{"compound": "zircon-type ZrSiO4", "system": "La_Zr, charge 0, spin 1/2, about C1 symmetry, nucleus: Si with 4 O at 1.59 to 1.65 Å, 1.65 Å from the atom with the most spin", "method": "PBEsol on HSE06 geometries", "remark": "the defect's images may have set the spin's place; the isotropic part lacks core polarization", "isotropic ²⁹Si hyperfine coupling a [MHz]": 18.9, "axial ²⁹Si hyperfine coupling b (A∥ = a + 2b) [MHz]": -0.69}
{"compound": "alpha-quartz SiO2", "space_group": "P3221", "system": "Al on Si's site next to Hf on Si's site, charge 0, spin 1/2, about C1 symmetry, nucleus: Si with 4 O at 1.60 to 1.62 Å, 3.48 Å from the atom with the most spin", "method": "r2SCAN on HSE06 geometries", "remark": "HSE06, which gave the structure, may spread the hole too far; the isotropic part lacks core polarization", "isotropic ²⁹Si hyperfine coupling a [MHz]": 16.1, "axial ²⁹Si hyperfine coupling b (A∥ = a + 2b) [MHz]": -0.75}